Simulation summary

PBEsol on r2SCAN geometries predicts that substitutional Zn on the Mo site at the maximum of the generalized stacking fault energy (GSFE) curve for 1/2[11-1] slip on the (112) plane in Mo (space group Im-3m) (remark: not checked against measurements) has a segregation energy at the site closest to the fault plane (negative = bound) of -0.616 eV.

HSE06 on r2SCAN geometries (VASP) gives Si substituting for As at the (110) antiphase boundary in GaAs (space group F-43m) (after a lateral shift from the ideal structure, charge state -1) (remark: not checked against measurements) a segregation energy at the site closest to the fault plane (negative = bound) of -0.421 eV.

RPBE on r2SCAN geometries predicts that Se replacing Rh at the coherent twin interface with (111) twin plane in Rh (space group Fm-3m) (remark: not checked against measurements) has a segregation energy at the site closest to the fault plane (negative = bound) of -0.094 eV.

HSE06 on r2SCAN geometries gives Zn replacing Cd at the coherent twin interface with (111) twin plane in CdTe (space group F-43m) (rotation twin, q = 0) (remark: not checked against measurements) a segregation energy at the site closest to the fault plane (negative = bound) of 0.008 eV and an E_seg at the most stable site near the fault, negative for binding of 0.000 eV.

r2SCAN (VASP) gives Cu in an interstitial site at the intrinsic (111) stacking fault in InP (space group F-43m) (charge state +1) (remark: not checked against measurements; uncertain by about 0.005 eV from the potential step across the fault) a minimum segregation energy over sites in the planar fault, for the side of the polar fault on which the defect has the lower energy, negative if bound to the fault of -0.008 eV.

BEEF-vdW on rescaled rev-vdW-DF2 geometries predicts that chlorine replacing one silicon atom in the topmost atomic plane of the cobalt/silicon-terminated (100) surface of CoSi (Cl shifts off the site during geometry optimization) (remark: the same calculation in rev-vdW-DF2 missed its lab check on pure metals; reference state: run without spin, though it may be magnetic) has an energy of segregation from the corresponding site 4.4 Å deep to this site (negative if favorable) of -4.71 eV.

HSE06 on r2SCAN geometries predicts that interstitial H at the (111) extrinsic stacking fault in SiC (space group F-43m) (charge state +1) (remark: not checked against measurements) has a ΔE_seg (most stable site in or adjacent to the polar fault vs. the side where the guest is lower in energy, < 0 if bound) of 0.040 eV.

PBEsol on rescaled r2SCAN geometries (VASP) predicts that interstitial Au at the coherent twin boundary on (111) in Ge (space group Fd-3m) (charge +1) (remark: not checked against measurements; the reference site may not be converged) has a segregation energy for the most stable site in the planar fault, with negative values meaning binding of -0.108 eV.

r2SCAN+rVV10 on rescaled rev-vdW-DF2 geometries predicts that the ZrSi₂(021) slab with one B atom substituted at the Zr site 1.1 Å below its Si-terminated surface (axes c < a < b, B relaxes off the site) (remark: the same calculation in rev-vdW-DF2 missed its lab check on pure metals; metastable, as a structure with a displaced host atom lies over 1 eV lower; reference state: a host atom moved far off its site; reference state: metastable, as the impurity lies lower away from the site) has an energy of segregation from the corresponding site 4.6 Å deep to this site (negative if favorable) of -0.97 eV.

PBEsol on rescaled r2SCAN geometries (VASP) predicts that interstitial Pt at the intrinsic stacking fault on (111) in Si (space group Fd-3m) (charge 0) (remark: not checked against measurements) has a segregation energy for the most stable site in the planar fault, with negative values meaning binding of -0.378 eV.

HSE06 on r2SCAN geometries gives Cu interstitial at the (111) CTB in BN (space group F-43m) (rotation twin, q = +1) (remark: not checked against measurements) a minimum segregation energy over sites in the planar fault, for the side of the polar fault on which the defect has the lower energy, negative if bound to the fault of -0.605 eV.

PBEsol on r2SCAN geometries predicts that substitutional Fe on the Al site at the (11-20) prismatic stacking fault in AlN (space group P6₃mc) (fault vector 1/2[1-101], defect charge q = 0) (remark: not checked against measurements) has a segregation energy at the site closest to the fault plane (negative = bound) of -0.176 eV.

PBEsol on rescaled r2SCAN geometries (VASP) predicts that Te substituting for P at the (110) antiphase boundary in GaP (space group F-43m) (after a lateral shift from the ideal structure, charge state +1) (remark: not checked against measurements; the reference site may not be converged) has a segregation energy at the site closest to the fault plane (negative = bound) of 0.275 eV and an E_seg at the most stable site near the fault, negative for binding of -0.012 eV.

r2SCAN+rVV10 on rescaled rev-vdW-DF2 geometries predicts that the NbSi₂(10-12) slab with one Sb atom substituted at the Nb site 1.2 Å below its Si-terminated surface (Sb shifts off the site during geometry optimization) (remark: the same calculation in rev-vdW-DF2 missed its lab check on pure metals; reference state: metastable, as a structure with a displaced host atom lies lower) has an energy of segregation from the corresponding site 4.1 Å deep to this site (negative if favorable) of -3.35 eV.

r2SCAN (VASP) gives Ti_In at the ISF on the (111) plane in InSb (space group F-43m) (charge state +1) (remark: not checked against measurements; uncertain by about 0.005 eV from the potential step across the fault) a dopant segregation energy at the site closest to the fault plane, taken from the side of the polar fault with the lower dopant energy, negative values meaning segregation is favored of -0.078 eV.

rev-vdW-DF2 gives Pt in place of one Ni atom 0.7 Å below the Ni-terminated δ-Ni2Si(100) surface (axes b < a < c) (remark: this method missed its lab check on pure metals) an energy of segregation from the corresponding site 3.8 Å deep to this site (negative if favorable) of -0.43 eV.

HSE06 on r2SCAN geometries predicts that As substituting for N at the I2 intrinsic stacking fault on (0001) in GaN (space group P6₃mc) (charge state 0) (remark: not checked against measurements) has a segregation energy at the site closest to the fault plane (negative = bound) of -0.124 eV.

HSE06 on r2SCAN geometries (VASP) predicts that Ti_C at the ISF on the (111) plane in C (space group Fd-3m) (charge state 0) (remark: not checked against measurements) has a segregation energy at the site closest to the fault plane (negative = bound) of -0.667 eV.

DFT-r2SCAN predicts that Si substituting for Al at the (110) antiphase boundary in AlRh (space group Pm-3m) (displacement vector 1/2[1-11], after lateral displacement from the ideal structure) (remark: not checked against measurements) has a segregation energy at the site closest to the fault plane (negative = bound) of -0.703 eV.

PBEsol on r2SCAN geometries gives Li on Au's site at the top of the slip by 1/6[11-2] on (111) in Au (space group Fm-3m) (remark: not checked against measurements) a segregation energy at the site closest to the fault plane (negative = bound) of 0.072 eV and an E_seg at the most stable site near the fault, negative for binding of 0.002 eV.

RPBE on rescaled r2SCAN geometries (VASP) predicts that P_Ag at the ISF on the (111) plane in Ag (space group Fm-3m) (remark: not checked against measurements) has a segregation energy at the site closest to the fault plane (negative = bound) of -0.022 eV.

DFT-r2SCAN predicts that the Ta vacancy at the top of the slip by 1/2[1-11] on (110) in Ta (space group Im-3m) (remark: not checked against measurements) has a segregation energy at the site closest to the fault plane (negative = bound) of -0.626 eV.

PBEsol on rescaled r2SCAN geometries (VASP) gives Mg_Al at the ISF on the (111) plane in AlSb (space group F-43m) (charge state -1) (remark: not checked against measurements; uncertain by about 0.005 eV from the potential step across the fault) a dopant segregation energy at the site closest to the fault plane, taken from the side of the polar fault with the lower dopant energy, negative values meaning segregation is favored of -0.021 eV.

PBEsol on r2SCAN geometries predicts that Fe_Zn at the ISF on the (111) plane in ZnSe (space group F-43m) (charge state +1) (remark: not checked against measurements) has a dopant segregation energy at the site closest to the fault plane, taken from the side of the polar fault with the lower dopant energy, negative values meaning segregation is favored of -0.002 eV.

DFT-r2SCAN gives substitutional Pt on the Cu site at the maximum of the generalized stacking fault energy (GSFE) curve for 1/6[11-2] slip on the (111) plane in Cu (space group Fm-3m) (remark: not checked against measurements) a segregation energy at the site closest to the fault plane (negative = bound) of -0.027 eV and a Δγ per 1% of sites (dilute random solution estimate) of -0.8 mJ/m².

PBEsol on r2SCAN geometries predicts that Co on Ru's site at the top of the slip by 1/3[1-100] on (0001) in Ru (space group P63/mmc) (remark: not checked against measurements; the reference site may not be converged; this method finds another magnetic state) has a segregation energy at the site closest to the fault plane (negative = bound) of -0.121 eV.

DFT-r2SCAN predicts that Mo substituting for Ni at the (112) antiphase boundary in AlNi (space group Pm-3m) (fault vector 1/2[11-1]) (remark: not checked against measurements) has a segregation energy at the site closest to the fault plane (negative = bound) of -0.487 eV.

DFT-r2SCAN gives substitutional Mn on the Ir site at the maximum of the generalized stacking fault energy (GSFE) curve for 1/6[11-2] slip on the (111) plane in Ir (space group Fm-3m) (remark: not checked against measurements) a segregation energy at the site closest to the fault plane (negative = bound) of -0.101 eV and a Δγ per 1% of sites (dilute random solution estimate) of -6.5 mJ/m².

RPBE on r2SCAN geometries predicts that (0001) intrinsic stacking fault of type I2 with an B interstitial in Ti (space group P6₃/mmc) (remark: not checked against measurements; the reference site may not be converged) has a segregation energy for the most stable site in the planar fault, with negative values meaning binding of -0.427 eV.

rev-vdW-DF2 predicts that the IrSi(011) slab with one Ge atom substituted at the Ir site 0.6 Å below its Si-terminated surface (unit cell with b < a < c, Ge leaves the site during geometry optimization) (remark: this method missed its lab check on pure metals; metastable, as the impurity lies lower away from the site; reference state: a whole plane shifted sideways, so it may depend on the slab's size) has an energy of segregation from the corresponding site 3.5 Å deep to this site (negative if favorable) of -1.29 eV.

PBEsol on r2SCAN geometries gives Ge substituting for In at the (110) antiphase boundary in InAs (space group F-43m) (after a lateral shift from the ideal structure, charge state +1) (remark: not checked against measurements; the reference site may not be converged) a segregation energy at the site closest to the fault plane (negative = bound) of -0.317 eV.

PBEsol on r2SCAN geometries predicts that Zn substituting for Cd at the I2 intrinsic stacking fault on (0001) in CdS (space group P6₃mc) (charge state 0) (remark: not checked against measurements) has a segregation energy at the site closest to the fault plane (negative = bound) of -0.003 eV and an E_seg at the most stable site near the fault, negative for binding of -0.006 eV.